YInTeSe (R3m, #160) / SevenNet-l3i5 (machine-learned potential) (remark: without LO-TO splitting) / highest zone-center phonon 147 cm-1
Ga5PAs3Sb (Cm) / LAK / calculated band gap 1.17 eV